DFT results

1. amorphous In2O3, In atom (bonded to 5 O; 3.03 Å from the defect) at an O vacancy with one H 2.1 Å away (charge -1; as H on metal; the missing O was bonded to 3 In; the metals nearest to the vacant site are In at 1.6 Å, In at 1.8 Å, In at 2.1 Å, In at 3.6 Å and In at 3.8 Å): HSE06 on r2SCAN geometries (remark: such values missed their lab check, which had only other elements; a learned potential made the glass; it may ionize in a larger cell; metals trap two of the electrons, and in HSE06 such forms are almost never as stable as charge +1) quadrupole coupling C_Q of ¹¹⁵In -204 MHz
2. hafnon (hafnium silicate), substitutional Ti on the Hf site next to substitutional P on the Si site, most stable configuration of each charge state: HSE06 (remark: the supercell may bias an open shell's anisotropy; not checked against measurements) slope of the formation energy with tensile biaxial strain in the (001) plane (charge 0) 85 meV/%, slope of the formation energy with tensile strain under uniaxial stress along [100] (charge 0, minimum over orientations) 25 meV/%, slope of the formation energy with tensile strain under uniaxial stress along [100] (charge 0, maximum over orientations) 55 meV/%